SevenNet-0 (machine-learned potential) predicts that a neutral vacant Si site (Va_Si) in β-Si3N4 (P6_3/m, No. 176) (Si-rich limit, 28-atom supercell) has an E_f of 10.90 eV.

LDA gives a neutral Si vacancy in GeSi2N4 (I-42d) (28-atom cell, from the pure elements) (remark: doubtful: it includes the strain energy of another functional's geometry) an E_f of 11.12 eV.

LDA predicts that a neutral vacant Hf site (Va_Hf) (14-fold site) in trigonal Hf6NiSb2 (P31m, No. 157) (27-atom host supercell, chemical potentials taken from the elemental phases) (remark: doubtful: it includes the strain energy of another functional's geometry) has an E_f of 3.34 eV.

PBEsol predicts that a neutral vacant O site (Va_O) (next to 2 Ta) in tetragonal YTaO4 (I-4m2, No. 119) (30-atom host supercell, chemical potentials taken from the elemental phases) has an E_f of 6.34 eV.

PET-OMat-S (machine-learned potential) predicts that a neutral Ga self-interstitial (Ga_i) in monoclinic GaSc5N6 (Pm, No. 6) (24-atom host supercell, chemical potentials taken from the elemental phases) has an E_f of 4.31 eV.

vdW-DF-cx gives a neutral vacant Ti site (Va_Ti) in tausonite (SrTiO3) (35-atom host supercell, chemical potentials taken from the elemental phases) (remark: doubtful: it includes the strain energy of another functional's geometry) an E_f of 15.57 eV.

SevenNet-0 (machine-learned potential) predicts that a neutral Sb-on-Co antisite defect (Sb_Co) in half-Heusler ZrCoSb (F-43m, No. 216) (24-atom host supercell, chemical potentials taken from the elemental phases) has an E_f of 2.94 eV.

PBEsol predicts that a neutral vacant O site (Va_O) (next to 3 Al and 1 Mg) in cubic MgCuAl4O8 (F-43m, No. 216) (28-atom host supercell, chemical potentials taken from the elemental phases) has an E_f of 5.59 eV.

PBE+D3 predicts that a neutral vacant Li site (Va_Li) in trigonal LiGaSSe (P3m1, No. 156) (36-atom host supercell, chemical potentials taken from the elemental phases) (remark: doubtful: it includes the strain energy of another functional's geometry) has an E_f of 2.62 eV.

vdW-DF2 gives a neutral vacant Al site (Va_Al) (site 2 of 4) in triclinic Ti2NbAl9 (P-1, No. 2) (24-atom host supercell, chemical potentials taken from the elemental phases) (remark: doubtful: it includes the strain energy of another functional's geometry) an E_f of 2.22 eV.

PBEsol gives a neutral vacant Hf site (Va_Hf) in tetragonal Hf2Ge (I4/mcm, No. 140) (Ge-rich limit, 24-atom supercell) (remark: doubtful: it includes the strain energy of another functional's geometry) an E_f of 3.23 eV.

MACE-MPA-0 (machine-learned potential) gives a neutral vacant Mo site (Va_Mo) (site 1 of 2) in orthorhombic Mo3ReS8 (Imm2, No. 44) (24-atom host supercell, chemical potentials taken from the elemental phases) (remark: doubtful: it includes the strain energy of another functional's geometry) an E_f of 5.46 eV.

WC predicts that a neutral Zn vacancy (site 3 of 5) in CdZn5O6 (P3m1) (36-atom cell, from the pure elements) (remark: doubtful: it includes the strain energy of another functional's geometry) has an E_f of 5.57 eV.

PBEsol predicts that a neutral vacant Fe site (Va_Fe) in hexagonal Fe2Se3O9 (P6_3/m, No. 176) (28-atom host supercell, chemical potentials taken from the elemental phases) (remark: not the ground state) has an E_f of 4.15 eV.

PBEsol predicts that a neutral vacant Si site (Va_Si) (site 6 of 9) in rhombohedral ordered Ge0.1Si0.9 (R3m, No. 160) (Si-rich limit, 40-atom supercell) has an E_f of 3.14 eV.

PBEsol predicts that a neutral Hf-on-Ge antisite (site 1 of 2) in HfZrGe2O8 (I-4) (24-atom cell, from the pure elements) (remark: doubtful: it includes the strain energy of another functional's geometry) has an E_f of -5.71 eV.

PBE+D3 predicts that a neutral vacant Ga site (Va_Ga) (next to 1 Ga, 2 S and 1 Se) in a sheet of ordered GaSe0.5S0.5 (36-atom host supercell, chemical potentials taken from the elemental phases) (remark: doubtful: it includes the strain energy of another functional's geometry) has an E_f of 2.71 eV.

PBE gives a neutral S self-interstitial (S_i) in monoclinic KCrP2S7 (C2, No. 5) (33-atom host supercell, chemical potentials taken from the elemental phases) an E_f of 0.77 eV.

AM05 gives a neutral Te vacancy in KLiTe (P4/nmm) (under +1.5% of biaxial strain in the (001) plane, 24-atom cell, from the pure elements) (remark: doubtful: it includes the strain energy of another functional's geometry) an E_f of 3.89 eV.

PBE gives a neutral Sn self-interstitial (Sn_i) in orthorhombic ordered Sn0.125Si0.375Ge0.5 (Amm2, No. 38) (32-atom host supercell, chemical potentials taken from the elemental phases) (remark: doubtful: it includes the strain energy of another functional's geometry) an E_f of 3.40 eV.

PBE gives a neutral Si interstitial in WSiC2 (P63mc) (32-atom cell, from the pure elements) an E_f of 1.31 eV.

PBE+D3(BJ) predicts that a neutral Te vacancy (3-fold site) in Sb4Se3Te3 (P-1) (30-atom cell, from the pure elements) has an E_f of 1.51 eV.

PBEsol predicts that a neutral vacant Hf site (Va_Hf) (site 1 of 2) in orthorhombic ordered Hf0.75Zr0.25O2 (Pmm2, No. 25) (24-atom host supercell, chemical potentials taken from the elemental phases) (remark: doubtful: it includes the strain energy of another functional's geometry) has an E_f of 16.24 eV.

PBEsol predicts that a neutral vacant S site (Va_S) (site 4 of 4) in monoclinic ordered Mg0.2Zn0.8S0.8Se0.2 (Cm, No. 8) (30-atom host supercell, chemical potentials taken from the elemental phases) has an E_f of 3.78 eV.

PET-OMat-S (machine-learned potential) predicts that a neutral vacant In site (Va_In) in rhombohedral InAlCTe (R3m, No. 160) (28-atom host supercell, chemical potentials taken from the elemental phases) has an E_f of 4.00 eV.

PBE predicts that a neutral N vacancy (site 2 of 3) in TaNb4N5 (P-6m2) (40-atom cell, from the pure elements) has an E_f of 4.40 eV.

PET-OMat-S+D3(BJ) (machine-learned potential) predicts that a neutral W vacancy (next to 2 S and 4 Se) in W2Mo3S3Se7 (Cm) (30-atom cell, from the pure elements) has an E_f of 4.79 eV.

r2SCAN+D3(BJ) predicts that a neutral vacant Si site (Va_Si) (4-fold site) in monoclinic SiC (C2/m, No. 12) (Si-rich limit, 48-atom supercell) has an E_f of 2.53 eV.

PBE predicts that a neutral Li-on-Al antisite defect (Li_Al) in monoclinic Li3GaAl2O6 (C2/m, No. 12) (36-atom host supercell, chemical potentials taken from the elemental phases) (remark: doubtful: it includes the strain energy of another functional's geometry) has an E_f of 6.69 eV.

AM05 predicts that the neutral N interstitial (N_i) in cubic Sc4Ir7Si6 (Im-3m, No. 229) (34-atom host supercell, chemical potentials taken from the elemental phases) (remark: doubtful: it includes the strain energy of another functional's geometry) has an E_f of 0.76 eV.

PBEsol predicts that a neutral Ni-on-Pt antisite defect (Ni_Pt) in monoclinic IrPtNi2Si4 (Pm, No. 6) (32-atom host supercell, chemical potentials taken from the elemental phases) has an E_f of 0.39 eV.

PBEsol predicts that a neutral O vacancy (site 1 of 2) in YSi2TaO8 (I-4m2) (36-atom cell, from the pure elements) has an E_f of 5.33 eV.